Computed values

the F-43m InAs host with zirconium incorporated at 3.12% of the indium lattice positions (5.6×10²⁰ cm⁻³) (periodic array of neutral dopants, at the undoped r2SCAN+rVV10 lattice, site symmetry 222, no spin-orbit coupling) was studied in DFT (r2SCAN) (remark: not checked against measurements; another form is close in energy, and other methods may prefer it; dopant states pin the Fermi level, so the carrier count is an estimate), where its shift of the valence band edge on doping (aligned at the host's cores) equals -0.100 eV, its spectral weight kept by the valence band edge equals 92 %, its share of the valence band edge on Zr equals 2.4 %, its spin splitting of the valence band edge (minority minus majority) equals 0.008 eV, its shift of the conduction band edge on doping (aligned at the host's cores) equals 0.090 eV and its spectral weight kept by the conduction band edge equals 94 %. the P6₃mc phase of ZnO with 1.39% of its zinc atoms replaced by molybdenum (5.9×10²⁰ cm⁻³) (neutral dopant in a 3m configuration, repeated periodically, cell clamped at the dopant-free r2SCAN lattice, SO coupling ignored) was studied in TASK on r²SCAN geometries (remark: not checked against measurements), where its shift of the valence band edge on doping (aligned at the host's cores) equals -0.011 eV, its spectral weight kept by the valence band edge equals 91 %, its share of the valence band edge on Mo equals 0.1 %, its spin splitting of the valence band edge (minority minus majority) equals 0.002 eV, its shift of the conduction band edge on doping (aligned at the host's cores) equals -0.062 eV and its spectral weight kept by the conduction band edge equals 98 %. Fd-3m diamond containing 2.8×10²¹ cm⁻³ of substitutional As (1.56% of all C sites) (periodic dopants in the neutral charge state, lattice vectors of the r2SCAN-relaxed undoped host, spin-orbit effects omitted) was studied in TASK on r²SCAN geometries (remark: not checked against measurements), where its shift of the valence band edge on doping (aligned at the host's cores) equals -0.002 eV, its spectral weight kept by the valence band edge equals 98 %, its share of the valence band edge on As equals 2.2 %, its shift of the conduction band edge on doping (aligned at the host's cores) equals -0.209 eV, its spectral weight kept by the conduction band edge equals 97 % and its share of the conduction band edge on As equals 7.5 %. N-site-doped GaN (P63mc, [F]/([F]+[N]) = 6.25%, N_F = 2.7×10²¹ cm⁻³) (neutral-dopant supercell, cell held at the pristine r2SCAN lattice, mirror-only site symmetry, spin-orbit coupling omitted) was studied in TASK on r²SCAN geometries (remark: not checked against measurements; another form is close in energy, and other methods may prefer it), where its shift of the valence band edge on doping (aligned at the host's cores) equals -0.139 eV, its spectral weight kept by the valence band edge equals 82 % and its share of the valence band edge on F equals 0.5 %. Within LAK on r²SCAN+rVV10 geometries, Br-doped 2H-MoTe2 (P63/mmc) with 1% of Te sites substituted (2.6×10²⁰ cm⁻³) (bulk van der Waals crystal, ordered neutral dopants, lattice fixed at undoped-host r2SCAN+rVV10 values, m (Cs) site, without spin-orbit coupling) (remark: not checked against measurements; another form is close in energy, and other methods may prefer it) is found to have a shift of the valence band edge on doping (aligned at the host's cores) of -0.011 eV, a spectral weight kept by the valence band edge of 98 %, a share of the valence band edge on Br of 0.1 %, a spin splitting of the valence band edge (minority minus majority) of 0.012 eV, a shift of the conduction band edge on doping (aligned at the host's cores) of -0.002 eV and a spectral weight kept by the conduction band edge of 94 %. ZnTe (F-43m) with Ga on 6.25% of the Zn sites (1.1×10²¹ cm⁻³) (periodic array of neutral dopants, at the undoped r2SCAN+rVV10 lattice, no spin-orbit coupling) was studied in DFT (r2SCAN) (remark: not checked against measurements; its carriers are neither clearly free nor bound), where its shift of the valence band edge on doping (aligned at the host's cores) equals -0.023 eV, its spectral weight kept by the valence band edge equals 99 %, its share of the valence band edge on Ga equals 0.5 % and its spin splitting of the valence band edge (minority minus majority) equals 0.020 eV. Mo_Ga-substituted α-Ga2O3 (R-3c) at an Mo fraction of 1.56% on the Ga site, 6.5×10²⁰ cm⁻³ (periodic dopants in the neutral charge state, lattice vectors of the r2SCAN-relaxed undoped host, spin-orbit effects omitted) was studied in DFT (r2SCAN) (remark: not checked against measurements), where its shift of the valence band edge on doping (aligned at the host's cores) equals -0.016 eV, its spectral weight kept by the valence band edge equals 98 %, its share of the valence band edge on Mo equals 0.1 %, its spin splitting of the valence band edge (minority minus majority) equals 0.005 eV, its shift of the conduction band edge on doping (aligned at the host's cores) equals 0.050 eV and its spectral weight kept by the conduction band edge equals 98 %. Within DFT (r2SCAN), F-43m SiGe with [Be_Si] = 1.5×10²¹ cm⁻³ (6.25% of Si sites) (chemically ordered alloy, periodic neutral impurities, r2SCAN lattice of the undoped host, spin-orbit coupling neglected) (remark: not checked against measurements) is found to have a shift of the valence band edge on doping (aligned at the host's cores) of 0.289 eV, a spectral weight kept by the valence band edge of 94 %, a share of the valence band edge on Be of 4.2 %, a shift of the conduction band edge on doping (aligned at the host's cores) of 0.177 eV, a spectral weight kept by the conduction band edge of 98 % and a share of the conduction band edge on Be of 1.1 %. Zn2SnO4 (P4122) doped with 1.5×10^21 cm^-3 Ga on Zn sites (6.25% substitution) (neutral dopant in a periodic supercell, site coordinated by 6 O, undoped r2SCAN lattice parameters, site symmetry 2, without SOC) was studied in TASK on r²SCAN geometries (remark: not checked against measurements; another form is close in energy, and other methods may prefer it), where its shift of the valence band edge on doping (aligned at the host's cores) equals -0.094 eV, its spectral weight kept by the valence band edge equals 92 %, its share of the valence band edge on Ga equals 0.1 %, its shift of the conduction band edge on doping (aligned at the host's cores) equals -0.172 eV, its spectral weight kept by the conduction band edge equals 99 % and its share of the conduction band edge on Ga equals 2.5 %. Within HSE06 on r²SCAN geometries, MgZnO2(Pmc21):Sb_Zn 6.25%, 1.3×10²¹ cm⁻³ (ordered alloy, periodic neutral dopants, undoped r2SCAN lattice, site symmetry m, no SOC) (remark: not checked against measurements; another form is close in energy, and other methods may prefer it) is found to have a shift of the valence band edge on doping (aligned at the host's cores) of -0.029 eV, a spectral weight kept by the valence band edge of 83 %, a share of the valence band edge on Sb of 0.0 %, a shift of the conduction band edge on doping (aligned at the host's cores) of 0.196 eV, a spectral weight kept by the conduction band edge of 79 % and a share of the conduction band edge on Sb of 8.5 %. cubic SrTiO3 (Pm-3m) with Sn on 3.7% of the Ti sites (6.2×10²⁰ cm⁻³) (periodic array of neutral dopants, at the undoped r2SCAN lattice, no spin-orbit coupling) was studied in DFT (r2SCAN) (remark: not checked against measurements; forms that distort the whole host were lower), where its shift of the valence band edge on doping (aligned at the host's cores) equals -0.015 eV, its spectral weight kept by the valence band edge equals 100 %, its share of the valence band edge on Sn equals 0.0 %, its shift of the conduction band edge on doping (aligned at the host's cores) equals 0.027 eV, its spectral weight kept by the conduction band edge equals 82 % and its share of the conduction band edge on Sn equals 0.0 %. 2H-WS2 (P63/mmc) with Se on 1% of the S sites (3.7×10²⁰ cm⁻³) (bulk layered crystal, periodic array of neutral dopants, at the undoped r2SCAN+rVV10 lattice, no spin-orbit coupling) was studied in LAK on r²SCAN+rVV10 geometries (remark: not checked against measurements), where its shift of the valence band edge on doping (aligned at the host's cores) equals -0.001 eV, its spectral weight kept by the valence band edge equals 100 %, its share of the valence band edge on Se equals 0.2 %, its shift of the conduction band edge on doping (aligned at the host's cores) equals -0.004 eV, its spectral weight kept by the conduction band edge equals 100 % and its share of the conduction band edge on Se equals 0.4 %. the F-43m AlSb host with selenium incorporated at 1.56% of the antimony lattice positions (2.7×10²⁰ cm⁻³) (neutral dopant repeated periodically, cell clamped at the dopant-free r2SCAN+rVV10 lattice, SO coupling ignored) was studied in LAK on r²SCAN geometries (remark: not checked against measurements; its carriers are neither clearly free nor bound), where its shift of the valence band edge on doping (aligned at the host's cores) equals -0.024 eV, its spectral weight kept by the valence band edge equals 98 % and its share of the valence band edge on Se equals 0.3 %. cubic ZnS (F-43m) with Br at 6.25% of the S positions and a dopant density of 1.6 × 10²¹ /cm³ (periodic dopants in the neutral charge state, lattice vectors of the r2SCAN-relaxed undoped host, spin-orbit effects omitted) was studied in HSE06 on r²SCAN geometries (remark: not checked against measurements), where its shift of the valence band edge on doping (aligned at the host's cores) equals -0.108 eV, its spectral weight kept by the valence band edge equals 95 %, its share of the valence band edge on Br equals 2.2 %, its shift of the conduction band edge on doping (aligned at the host's cores) equals -0.241 eV, its spectral weight kept by the conduction band edge equals 95 % and its share of the conduction band edge on Br equals 1.6 %. CdTe (F-43m) with Br on 6.25% of the Te sites (9.0×10²⁰ cm⁻³) (periodic array of neutral dopants, at the undoped r2SCAN+rVV10 lattice, no spin-orbit coupling) was studied in LAK on r²SCAN geometries (remark: not checked against measurements), where its shift of the valence band edge on doping (aligned at the host's cores) equals -0.109 eV, its spectral weight kept by the valence band edge equals 92 %, its share of the valence band edge on Br equals 0.9 %, its shift of the conduction band edge on doping (aligned at the host's cores) equals -0.205 eV, its spectral weight kept by the conduction band edge equals 96 % and its share of the conduction band edge on Br equals 2.0 %. carbon-doped Si3Ge (P-4m2) containing 3.8×10²⁰ cm⁻³ of substitutional C_Si (1.04% of that sublattice) (ordered alloy, q = 0 dopants in a periodic supercell, 4 Si first neighbours, undoped-host r2SCAN lattice parameters, -42m site symmetry, scalar-relativistic) was studied in LAK on r²SCAN geometries (remark: not checked against measurements; another form is close in energy, and other methods may prefer it), where its shift of the valence band edge on doping (aligned at the host's cores) equals 0.002 eV, its spectral weight kept by the valence band edge equals 98 %, its share of the valence band edge on C equals 0.6 %, its shift of the conduction band edge on doping (aligned at the host's cores) equals -0.018 eV, its spectral weight kept by the conduction band edge equals 98 % and its share of the conduction band edge on C equals 0.0 %. Within HSE06 on r²SCAN geometries, InGaZnO4 (R3m) with Te on 11.1% of the Ga sites (1.4×10²¹ cm⁻³) (crystal with Ga and Zn in separate layers, periodic array of neutral dopants, at the undoped r2SCAN lattice, site symmetry m, no spin-orbit coupling) (remark: not checked against measurements; another form is close in energy, and other methods may prefer it) is found to have a shift of the valence band edge on doping (aligned at the host's cores) of 0.007 eV, a spectral weight kept by the valence band edge of 90 %, a share of the valence band edge on Te of 0.2 % and a spin splitting of the valence band edge (minority minus majority) of 0.011 eV. the F-43m GaP host with cadmium incorporated at 3.12% of the gallium lattice positions (7.7×10²⁰ cm⁻³) (periodic dopants in the neutral charge state, lattice vectors of the r2SCAN-relaxed undoped host, spin-orbit effects omitted) was studied in TASK on r²SCAN geometries (remark: not checked against measurements), where its shift of the valence band edge on doping (aligned at the host's cores) equals 0.140 eV, its spectral weight kept by the valence band edge equals 91 %, its share of the valence band edge on Cd equals 3.6 %, its shift of the conduction band edge on doping (aligned at the host's cores) equals 0.064 eV, its spectral weight kept by the conduction band edge equals 97 % and its share of the conduction band edge on Cd equals 0.8 %. tellurium-doped GaAlAs2 (P-4m2) with [Te_As] = 1.4×10²¹ cm⁻³ (6.25% of that sublattice) (chemically ordered alloy, periodic neutral impurities, r2SCAN lattice of the undoped host, spin-orbit coupling neglected) was studied in TASK on r²SCAN geometries (remark: not checked against measurements), where its shift of the valence band edge on doping (aligned at the host's cores) equals -0.098 eV, its spectral weight kept by the valence band edge equals 99 %, its share of the valence band edge on Te equals 5.7 %, its shift of the conduction band edge on doping (aligned at the host's cores) equals -0.091 eV, its spectral weight kept by the conduction band edge equals 99 % and its share of the conduction band edge on Te equals 3.1 %. the P6₃mc phase of GaN with 1.39% of its nitrogen atoms replaced by tin (6.1×10²⁰ cm⁻³) (periodic dopants in the neutral charge state, lattice vectors of the r2SCAN-relaxed undoped host, spin-orbit effects omitted) was studied in TASK on r²SCAN geometries (remark: not checked against measurements), where its shift of the valence band edge on doping (aligned at the host's cores) equals -0.056 eV, its spectral weight kept by the valence band edge equals 83 %, its share of the valence band edge on Sn equals 0.5 %, its spin splitting of the valence band edge (minority minus majority) equals 0.008 eV, its shift of the conduction band edge on doping (aligned at the host's cores) equals 0.034 eV and its spectral weight kept by the conduction band edge equals 95 %. Within LAK on r²SCAN geometries, In2O3 (Ia-3) with Bi on 3.12% of the In sites (9.5×10²⁰ cm⁻³) (periodic array of neutral dopants, site beside 6 O, at the undoped r2SCAN lattice, site symmetry -3, no spin-orbit coupling) (remark: not checked against measurements; another form is close in energy, and other methods may prefer it) is found to have a shift of the valence band edge on doping (aligned at the host's cores) of -0.026 eV, a spectral weight kept by the valence band edge of 97 % and a share of the valence band edge on Bi of 0.2 %. Within LAK on r²SCAN geometries, the F-43m InAs host with aluminum incorporated at 3.12% of the indium lattice positions (5.6×10²⁰ cm⁻³) (neutral dopant repeated periodically, cell clamped at the dopant-free r2SCAN+rVV10 lattice, SO coupling ignored) (remark: not checked against measurements) is found to have a shift of the valence band edge on doping (aligned at the host's cores) of -0.018 eV, a spectral weight kept by the valence band edge of 99 %, a share of the valence band edge on Al of 0.3 %, a shift of the conduction band edge on doping (aligned at the host's cores) of 0.006 eV, a spectral weight kept by the conduction band edge of 100 % and a share of the conduction band edge on Al of 1.1 %. Within DFT (r2SCAN), the F-43m GaP host with carbon incorporated at 1.56% of the phosphorus lattice positions (3.9×10²⁰ cm⁻³) (periodic dopants in the neutral charge state, lattice vectors of the r2SCAN-relaxed undoped host, spin-orbit effects omitted) (remark: not checked against measurements) is found to have a shift of the valence band edge on doping (aligned at the host's cores) of 0.026 eV, a spectral weight kept by the valence band edge of 99 %, a share of the valence band edge on C of 1.3 %, a shift of the conduction band edge on doping (aligned at the host's cores) of 0.026 eV, a spectral weight kept by the conduction band edge of 99 % and a share of the conduction band edge on C of 0.2 %. the F-43m AlSb host with tellurium incorporated at 3.12% of the antimony lattice positions (5.4×10²⁰ cm⁻³) (neutral dopant repeated periodically, cell clamped at the dopant-free r2SCAN+rVV10 lattice, SO coupling ignored) was studied in TASK on r²SCAN geometries (remark: not checked against measurements), where its shift of the valence band edge on doping (aligned at the host's cores) equals -0.057 eV, its spectral weight kept by the valence band edge equals 99 %, its share of the valence band edge on Te equals 1.2 %, its shift of the conduction band edge on doping (aligned at the host's cores) equals -0.083 eV, its spectral weight kept by the conduction band edge equals 92 % and its share of the conduction band edge on Te equals 4.3 %.